Relaxed structures from a DFT study of AlCl2 adsorbed on Al/Cu-terminated η2-CuAl(001) (axes b < c < a)

They can include metastable forms and reference structures, such as a clean host or a free molecule. Learned potentials proposed many of the starting structures, and made any amorphous part.

A slab (Al61Cl2Cu55), relaxed in rev-vdW-DF2 with the first 80 atoms held:
118
Lattice="11.861 0 0 -5.7262 10.3872 0 0 0 27.5" pbc="T T F"
Al 3.222 1.439 6
Cu 5.719 1.651 6.026
Al -0.295 3.516 6
Cu 2.202 3.728 6.026
Al 8.048 5.594 6
Cu -1.315 5.806 6.026
Al 4.531 7.671 6
Cu 7.028 7.883 6.026
Al 1.013 9.749 6
Cu 3.511 9.961 6.026
Al 8.217 1.863 6.053
Al 4.699 3.94 6.053
Al 1.182 6.018 6.053
Al -2.335 8.095 6.053
Al 6.008 10.173 6.053
Cu 1.074 1.818 7.314
Cu 9.417 3.895 7.314
Cu 5.9 5.973 7.314
Cu 2.382 8.05 7.314
Cu -1.135 10.128 7.314
Cu 10.333 1.429 7.399
Cu 6.815 3.507 7.399
Cu 3.298 5.584 7.399
Cu -0.219 7.662 7.399
Cu -3.737 9.739 7.399
Al 5.745 1.694 8.638
Al 2.228 3.772 8.638
Al -1.29 5.849 8.638
Al 7.054 7.926 8.638
Al 3.536 10.004 8.638
Al 2.954 0.985 8.86
Al -0.563 3.063 8.86
Al 7.78 5.14 8.86
Al 4.263 7.217 8.86
Al 0.745 9.295 8.86
Al 0.163 0.276 9.083
Al 8.507 2.353 9.083
Al 4.989 4.431 9.083
Al 1.472 6.508 9.083
Al -2.046 8.586 9.083
Cu 7.436 0.541 10.321
Cu 3.919 2.618 10.321
Cu 0.401 4.696 10.321
Cu -3.116 6.773 10.321
Cu 5.227 8.851 10.321
Cu 4.834 0.152 10.406
Cu 1.317 2.229 10.406
Cu -2.201 4.307 10.406
Cu 6.143 6.384 10.406
Cu 2.625 8.462 10.406
Al 9.552 0.107 11.668
Cu 0.189 0.319 11.694
Al 2.686 0.531 11.72
Al 6.035 2.185 11.668
Cu 8.532 2.397 11.694
Al -0.832 2.608 11.72
Al 2.517 4.262 11.668
Cu 5.015 4.474 11.694
Al 7.512 4.686 11.72
Al -1 6.34 11.668
Cu 1.497 6.551 11.694
Al 3.995 6.763 11.72
Al -4.518 8.417 11.668
Cu -2.02 8.629 11.694
Al 0.477 8.841 11.72
Cu 7.404 0.486 12.982
Cu 3.886 2.564 12.982
Cu 0.369 4.641 12.982
Cu -3.148 6.718 12.982
Cu 5.195 8.796 12.982
Cu 4.802 0.097 13.067
Cu 1.284 2.175 13.067
Cu -2.233 4.252 13.067
Cu 6.111 6.33 13.067
Cu 2.593 8.407 13.067
Al 0.214 0.362 14.305
Al 8.557 2.44 14.305
Al 5.04 4.517 14.305
Al 1.523 6.595 14.305
Al -1.995 8.672 14.305
Al -1.247 5.912 14.526
Al 7.089 7.987 14.537
Al 3.571 10.071 14.526
Al 5.781 1.72 14.582
Al 2.233 3.816 14.582
Al -0.569 3.118 14.736
Al 7.806 5.186 14.741
Al 4.29 7.261 14.741
Al 0.797 9.316 14.736
Al 2.982 1.034 14.764
Cu 10.241 1.29 16.062
Cu 4.17 3.044 16.055
Cu 6.706 3.39 16.075
Cu 3.249 5.432 16.076
Cu -0.297 7.513 16.062
Cu -3.82 9.597 16.088
Cu 7.692 0.984 16.185
Cu 0.666 5.133 16.185
Cu -2.857 7.216 16.166
Cu 5.49 9.291 16.166
Al 0.588 1.018 17.122
Al 8.911 3.068 17.124
Al 1.902 7.207 17.124
Al -1.602 9.316 17.123
Cu -0.481 3.217 17.23
Cu 7.869 5.294 17.231
Cu 4.355 7.369 17.231
Cu 0.841 9.441 17.23
Cu 3.056 1.158 17.252
Al -1.519 5.462 17.302
Al 6.799 7.496 17.283
Al 3.308 9.616 17.302
Al 5.366 5.068 17.39
Al 5.586 1.344 17.477
Al 1.999 3.463 17.478
Al 3.853 2.503 19.201
Cl 5.006 4.463 19.626
Cl 3.41 1.748 21.147

A slab (Al61Cl2Cu55), relaxed in rev-vdW-DF2 with the first 80 atoms held:
118
Lattice="11.861 0 0 -5.7262 10.3872 0 0 0 27.5" pbc="T T F"
Al 3.222 1.439 6
Cu 5.719 1.651 6.026
Al -0.295 3.516 6
Cu 2.202 3.728 6.026
Al 8.048 5.594 6
Cu -1.315 5.806 6.026
Al 4.531 7.671 6
Cu 7.028 7.883 6.026
Al 1.013 9.749 6
Cu 3.511 9.961 6.026
Al 8.217 1.863 6.053
Al 4.699 3.94 6.053
Al 1.182 6.018 6.053
Al -2.335 8.095 6.053
Al 6.008 10.173 6.053
Cu 1.074 1.818 7.314
Cu 9.417 3.895 7.314
Cu 5.9 5.973 7.314
Cu 2.382 8.05 7.314
Cu -1.135 10.128 7.314
Cu 10.333 1.429 7.399
Cu 6.815 3.507 7.399
Cu 3.298 5.584 7.399
Cu -0.219 7.662 7.399
Cu -3.737 9.739 7.399
Al 5.745 1.694 8.638
Al 2.228 3.772 8.638
Al -1.29 5.849 8.638
Al 7.054 7.926 8.638
Al 3.536 10.004 8.638
Al 2.954 0.985 8.86
Al -0.563 3.063 8.86
Al 7.78 5.14 8.86
Al 4.263 7.217 8.86
Al 0.745 9.295 8.86
Al 0.163 0.276 9.083
Al 8.507 2.353 9.083
Al 4.989 4.431 9.083
Al 1.472 6.508 9.083
Al -2.046 8.586 9.083
Cu 7.436 0.541 10.321
Cu 3.919 2.618 10.321
Cu 0.401 4.696 10.321
Cu -3.116 6.773 10.321
Cu 5.227 8.851 10.321
Cu 4.834 0.152 10.406
Cu 1.317 2.229 10.406
Cu -2.201 4.307 10.406
Cu 6.143 6.384 10.406
Cu 2.625 8.462 10.406
Al 9.552 0.107 11.668
Cu 0.189 0.319 11.694
Al 2.686 0.531 11.72
Al 6.035 2.185 11.668
Cu 8.532 2.397 11.694
Al -0.832 2.608 11.72
Al 2.517 4.262 11.668
Cu 5.015 4.474 11.694
Al 7.512 4.686 11.72
Al -1 6.34 11.668
Cu 1.497 6.551 11.694
Al 3.995 6.763 11.72
Al -4.518 8.417 11.668
Cu -2.02 8.629 11.694
Al 0.477 8.841 11.72
Cu 7.404 0.486 12.982
Cu 3.886 2.564 12.982
Cu 0.369 4.641 12.982
Cu -3.148 6.718 12.982
Cu 5.195 8.796 12.982
Cu 4.802 0.097 13.067
Cu 1.284 2.175 13.067
Cu -2.233 4.252 13.067
Cu 6.111 6.33 13.067
Cu 2.593 8.407 13.067
Al 0.214 0.362 14.305
Al 8.557 2.44 14.305
Al 5.04 4.517 14.305
Al 1.523 6.595 14.305
Al -1.995 8.672 14.305
Al 5.784 1.76 14.526
Al -1.251 5.915 14.526
Al 7.093 7.984 14.523
Al 3.568 10.066 14.523
Al 2.247 3.804 14.62
Al 3 0.998 14.728
Al -0.574 3.109 14.728
Al 7.812 5.184 14.737
Al 4.286 7.256 14.746
Al 0.769 9.344 14.737
Cu 10.239 1.275 16.061
Cu 4.16 3.047 16.14
Cu 6.721 3.381 16.064
Cu 0.66 5.114 16.14
Cu -0.283 7.518 16.064
Cu -3.826 9.582 16.061
Cu 7.685 0.988 16.156
Cu 3.224 5.458 16.165
Cu -2.845 7.207 16.156
Cu 5.472 9.265 16.16
Al 0.565 0.956 17.137
Al 8.912 3.061 17.119
Al -1.622 9.283 17.119
Cu 3.045 1.099 17.216
Cu -0.508 3.197 17.216
Cu 7.921 5.298 17.23
Cu 0.816 9.494 17.23
Al 5.504 1.344 17.32
Al 5.487 5.098 17.313
Al -1.48 5.469 17.32
Al 1.815 7.267 17.313
Cu 4.344 7.355 17.258
Al 6.818 7.51 17.28
Al 3.286 9.596 17.28
Al 1.939 3.283 17.493
Al 3.028 5.126 18.742
Cl 5.008 4.755 19.743
Cl 1.747 6.682 19.743

A slab (Al61Cl2Cu55), relaxed in rev-vdW-DF2 with the first 80 atoms held:
118
Lattice="11.861 0 0 -5.7262 10.3872 0 0 0 27.5" pbc="T T F"
Al 3.222 1.439 6
Cu 5.719 1.651 6.026
Al -0.295 3.516 6
Cu 2.202 3.728 6.026
Al 8.048 5.594 6
Cu -1.315 5.806 6.026
Al 4.531 7.671 6
Cu 7.028 7.883 6.026
Al 1.013 9.749 6
Cu 3.511 9.961 6.026
Al 8.217 1.863 6.053
Al 4.699 3.94 6.053
Al 1.182 6.018 6.053
Al -2.335 8.095 6.053
Al 6.008 10.173 6.053
Cu 1.074 1.818 7.314
Cu 9.417 3.895 7.314
Cu 5.9 5.973 7.314
Cu 2.382 8.05 7.314
Cu -1.135 10.128 7.314
Cu 10.333 1.429 7.399
Cu 6.815 3.507 7.399
Cu 3.298 5.584 7.399
Cu -0.219 7.662 7.399
Cu -3.737 9.739 7.399
Al 5.745 1.694 8.638
Al 2.228 3.772 8.638
Al -1.29 5.849 8.638
Al 7.054 7.926 8.638
Al 3.536 10.004 8.638
Al 2.954 0.985 8.86
Al -0.563 3.063 8.86
Al 7.78 5.14 8.86
Al 4.263 7.217 8.86
Al 0.745 9.295 8.86
Al 0.163 0.276 9.083
Al 8.507 2.353 9.083
Al 4.989 4.431 9.083
Al 1.472 6.508 9.083
Al -2.046 8.586 9.083
Cu 7.436 0.541 10.321
Cu 3.919 2.618 10.321
Cu 0.401 4.696 10.321
Cu -3.116 6.773 10.321
Cu 5.227 8.851 10.321
Cu 4.834 0.152 10.406
Cu 1.317 2.229 10.406
Cu -2.201 4.307 10.406
Cu 6.143 6.384 10.406
Cu 2.625 8.462 10.406
Al 9.552 0.107 11.668
Cu 0.189 0.319 11.694
Al 2.686 0.531 11.72
Al 6.035 2.185 11.668
Cu 8.532 2.397 11.694
Al -0.832 2.608 11.72
Al 2.517 4.262 11.668
Cu 5.015 4.474 11.694
Al 7.512 4.686 11.72
Al -1 6.34 11.668
Cu 1.497 6.551 11.694
Al 3.995 6.763 11.72
Al -4.518 8.417 11.668
Cu -2.02 8.629 11.694
Al 0.477 8.841 11.72
Cu 7.404 0.486 12.982
Cu 3.886 2.564 12.982
Cu 0.369 4.641 12.982
Cu -3.148 6.718 12.982
Cu 5.195 8.796 12.982
Cu 4.802 0.097 13.067
Cu 1.284 2.175 13.067
Cu -2.233 4.252 13.067
Cu 6.111 6.33 13.067
Cu 2.593 8.407 13.067
Al 0.214 0.362 14.305
Al 8.557 2.44 14.305
Al 5.04 4.517 14.305
Al 1.523 6.595 14.305
Al -1.995 8.672 14.305
Al 5.756 1.761 14.545
Al 2.274 3.837 14.537
Al -1.253 5.916 14.532
Al 7.099 8.004 14.533
Al 3.57 10.014 14.601
Al 2.965 1.042 14.746
Al 4.323 7.243 14.745
Al 0.765 9.332 14.733
Al -0.536 3.12 14.758
Al 7.812 5.196 14.755
Cu -0.303 7.526 16.049
Cu 7.674 0.966 16.061
Cu 10.25 1.298 16.074
Cu 6.739 3.369 16.061
Cu 3.213 5.454 16.071
Cu -3.8 9.603 16.086
Cu 4.207 3.064 16.215
Cu 0.668 5.145 16.185
Cu -2.847 7.225 16.192
Cu 5.499 9.312 16.199
Al 0.613 1.012 17.111
Al 8.924 3.061 17.134
Al 5.416 5.175 17.112
Al 1.914 7.285 17.113
Cu 3.085 1.151 17.247
Cu 4.344 7.413 17.239
Al -1.59 9.331 17.169
Cu 0.821 9.47 17.219
Cu -0.463 3.227 17.26
Al 2.019 3.394 17.315
Cu 7.878 5.301 17.255
Al -1.512 5.467 17.312
Al 6.825 7.551 17.316
Al 5.583 1.379 17.483
Al 3.411 9.753 17.555
Al 1.571 10.087 19.399
Cl 6.371 1.82 19.699
Cl 1.401 9.113 21.279

A slab (Al61Cl2Cu55), relaxed in rev-vdW-DF2 with the first 80 atoms held:
118
Lattice="11.861 0 0 -5.7262 10.3872 0 0 0 27.5" pbc="T T F"
Al 3.222 1.439 6
Cu 5.719 1.651 6.026
Al -0.295 3.516 6
Cu 2.202 3.728 6.026
Al 8.048 5.594 6
Cu -1.315 5.806 6.026
Al 4.531 7.671 6
Cu 7.028 7.883 6.026
Al 1.013 9.749 6
Cu 3.511 9.961 6.026
Al 8.217 1.863 6.053
Al 4.699 3.94 6.053
Al 1.182 6.018 6.053
Al -2.335 8.095 6.053
Al 6.008 10.173 6.053
Cu 1.074 1.818 7.314
Cu 9.417 3.895 7.314
Cu 5.9 5.973 7.314
Cu 2.382 8.05 7.314
Cu -1.135 10.128 7.314
Cu 10.333 1.429 7.399
Cu 6.815 3.507 7.399
Cu 3.298 5.584 7.399
Cu -0.219 7.662 7.399
Cu -3.737 9.739 7.399
Al 5.745 1.694 8.638
Al 2.228 3.772 8.638
Al -1.29 5.849 8.638
Al 7.054 7.926 8.638
Al 3.536 10.004 8.638
Al 2.954 0.985 8.86
Al -0.563 3.063 8.86
Al 7.78 5.14 8.86
Al 4.263 7.217 8.86
Al 0.745 9.295 8.86
Al 0.163 0.276 9.083
Al 8.507 2.353 9.083
Al 4.989 4.431 9.083
Al 1.472 6.508 9.083
Al -2.046 8.586 9.083
Cu 7.436 0.541 10.321
Cu 3.919 2.618 10.321
Cu 0.401 4.696 10.321
Cu -3.116 6.773 10.321
Cu 5.227 8.851 10.321
Cu 4.834 0.152 10.406
Cu 1.317 2.229 10.406
Cu -2.201 4.307 10.406
Cu 6.143 6.384 10.406
Cu 2.625 8.462 10.406
Al 9.552 0.107 11.668
Cu 0.189 0.319 11.694
Al 2.686 0.531 11.72
Al 6.035 2.185 11.668
Cu 8.532 2.397 11.694
Al -0.832 2.608 11.72
Al 2.517 4.262 11.668
Cu 5.015 4.474 11.694
Al 7.512 4.686 11.72
Al -1 6.34 11.668
Cu 1.497 6.551 11.694
Al 3.995 6.763 11.72
Al -4.518 8.417 11.668
Cu -2.02 8.629 11.694
Al 0.477 8.841 11.72
Cu 7.404 0.486 12.982
Cu 3.886 2.564 12.982
Cu 0.369 4.641 12.982
Cu -3.148 6.718 12.982
Cu 5.195 8.796 12.982
Cu 4.802 0.097 13.067
Cu 1.284 2.175 13.067
Cu -2.233 4.252 13.067
Cu 6.111 6.33 13.067
Cu 2.593 8.407 13.067
Al 0.214 0.362 14.305
Al 8.557 2.44 14.305
Al 5.04 4.517 14.305
Al 1.523 6.595 14.305
Al -1.995 8.672 14.305
Al 5.791 1.761 14.52
Al 2.265 3.836 14.532
Al -1.254 5.921 14.521
Al 7.068 7.998 14.557
Al 3.592 10.052 14.558
Al 2.982 1.034 14.739
Al -0.534 3.111 14.739
Al 7.825 5.169 14.73
Al 4.288 7.261 14.731
Al 0.75 9.348 14.73
Cu 10.285 1.29 16.047
Cu -3.836 9.629 16.047
Cu 6.741 3.361 16.055
Cu 3.22 5.451 16.069
Cu -0.312 7.526 16.054
Cu 7.709 0.961 16.17
Cu 4.191 3.069 16.172
Cu 0.665 5.152 16.172
Cu -2.881 7.214 16.167
Cu 5.496 9.304 16.309
Al 8.941 3.03 17.125
Al 5.425 5.153 17.129
Al 1.893 7.239 17.128
Al -1.665 9.29 17.126
Cu 3.073 1.154 17.228
Cu -0.472 3.249 17.228
Cu 7.889 5.252 17.228
Cu 4.358 7.379 17.229
Cu 0.79 9.445 17.228
Al 5.531 1.307 17.295
Al 2.001 3.386 17.286
Al -1.526 5.476 17.296
Al 0.605 1.024 17.396
Al 6.878 7.477 17.436
Al 3.228 9.631 17.434
Al 5.74 9.703 18.893
Cl 6.957 8.042 19.845
Cl 3.697 9.973 19.841

A slab (Al61Cl2Cu55), relaxed in rev-vdW-DF2 with the first 80 atoms held:
118
Lattice="11.861 0 0 -5.7262 10.3872 0 0 0 27.5" pbc="T T F"
Al 3.222 1.439 6
Cu 5.719 1.651 6.026
Al -0.295 3.516 6
Cu 2.202 3.728 6.026
Al 8.048 5.594 6
Cu -1.315 5.806 6.026
Al 4.531 7.671 6
Cu 7.028 7.883 6.026
Al 1.013 9.749 6
Cu 3.511 9.961 6.026
Al 8.217 1.863 6.053
Al 4.699 3.94 6.053
Al 1.182 6.018 6.053
Al -2.335 8.095 6.053
Al 6.008 10.173 6.053
Cu 1.074 1.818 7.314
Cu 9.417 3.895 7.314
Cu 5.9 5.973 7.314
Cu 2.382 8.05 7.314
Cu -1.135 10.128 7.314
Cu 10.333 1.429 7.399
Cu 6.815 3.507 7.399
Cu 3.298 5.584 7.399
Cu -0.219 7.662 7.399
Cu -3.737 9.739 7.399
Al 5.745 1.694 8.638
Al 2.228 3.772 8.638
Al -1.29 5.849 8.638
Al 7.054 7.926 8.638
Al 3.536 10.004 8.638
Al 2.954 0.985 8.86
Al -0.563 3.063 8.86
Al 7.78 5.14 8.86
Al 4.263 7.217 8.86
Al 0.745 9.295 8.86
Al 0.163 0.276 9.083
Al 8.507 2.353 9.083
Al 4.989 4.431 9.083
Al 1.472 6.508 9.083
Al -2.046 8.586 9.083
Cu 7.436 0.541 10.321
Cu 3.919 2.618 10.321
Cu 0.401 4.696 10.321
Cu -3.116 6.773 10.321
Cu 5.227 8.851 10.321
Cu 4.834 0.152 10.406
Cu 1.317 2.229 10.406
Cu -2.201 4.307 10.406
Cu 6.143 6.384 10.406
Cu 2.625 8.462 10.406
Al 9.552 0.107 11.668
Cu 0.189 0.319 11.694
Al 2.686 0.531 11.72
Al 6.035 2.185 11.668
Cu 8.532 2.397 11.694
Al -0.832 2.608 11.72
Al 2.517 4.262 11.668
Cu 5.015 4.474 11.694
Al 7.512 4.686 11.72
Al -1 6.34 11.668
Cu 1.497 6.551 11.694
Al 3.995 6.763 11.72
Al -4.518 8.417 11.668
Cu -2.02 8.629 11.694
Al 0.477 8.841 11.72
Cu 7.404 0.486 12.982
Cu 3.886 2.564 12.982
Cu 0.369 4.641 12.982
Cu -3.148 6.718 12.982
Cu 5.195 8.796 12.982
Cu 4.802 0.097 13.067
Cu 1.284 2.175 13.067
Cu -2.233 4.252 13.067
Cu 6.111 6.33 13.067
Cu 2.593 8.407 13.067
Al 0.214 0.362 14.305
Al 8.557 2.44 14.305
Al 5.04 4.517 14.305
Al 1.523 6.595 14.305
Al -1.995 8.672 14.305
Al 5.786 1.763 14.526
Al 2.254 3.816 14.548
Al -1.245 5.919 14.529
Al 7.099 7.992 14.524
Al 3.575 10.086 14.515
Al 2.996 1.007 14.73
Al -0.56 3.119 14.749
Al 7.804 5.191 14.747
Al 0.784 9.338 14.741
Al 4.286 7.288 14.806
Cu 3.198 5.459 15.995
Cu 10.26 1.278 16.076
Cu 4.153 3.06 16.149
Cu 6.726 3.375 16.072
Cu -0.291 7.522 16.059
Cu -3.836 9.6 16.069
Cu 7.695 0.983 16.17
Cu 0.681 5.117 16.178
Cu -2.853 7.21 16.182
Cu 5.471 9.266 16.196
Al 0.603 1.02 17.146
Al 8.935 3.069 17.114
Al -1.625 9.303 17.103
Cu 3.042 1.145 17.218
Cu -0.457 3.219 17.246
Al 5.367 5.109 17.197
Cu 7.864 5.294 17.245
Cu 0.828 9.45 17.233
Al 5.509 1.322 17.302
Al -1.503 5.463 17.305
Al 6.82 7.524 17.32
Al 3.265 9.552 17.269
Al 1.75 7.126 17.442
Cu 4.341 7.315 17.358
Al 2.054 3.452 17.485
Al 3.274 6.301 19.352
Cl 2.699 4.055 19.665
Cl 3.928 6.861 21.3
